First-principles data

Crystal; Symmetry; Method; Result
ZrMgK₂Se₃S; Pm; PET-MAD-S 1.6 (machine-learned potential); "G_VRH 27.07 GPa; Young's modulus E in the Hill approximation 67.42 GPa; highest phonon frequency at q = 0 for the cell used in the calculation 287.9 cm⁻¹; alloy formation enthalpy from the P2/m parent compounds K₂MgZrS₄ and K₂MgZrSe₄ 0.889 meV per atom; isotropic Poisson ratio (VRH) 0.245; aggregate compressional wave velocity VP 4.603 km s⁻¹"
Ni₄Pt₄Co₅; I4/m; PET-OMat-S (machine-learned potential); "G_VRH 91.99 GPa; Young's modulus E in the Hill approximation 228.4 GPa; elastic stiffness c11 235.2 GPa; elastic stiffness c12 105.9 GPa; elastic stiffness c13 105.2 GPa; elastic stiffness c33 222.0 GPa"